| crystal | space group | system | method | result |
|---|---|---|---|---|
| NbGa3 | I4/mmm | on the lattice of NbAl3 | PBE+rVV10L | near-Fermi-level density of states (DOS, window half-width ≈ 0.2 eV) 0.163 states/eV per atom; average band velocity magnitude at EF 3.351 10⁵ m/s |
| Ni3C | P6322 | - | r2SCAN | average volume per atom 9.6 A^3/atom |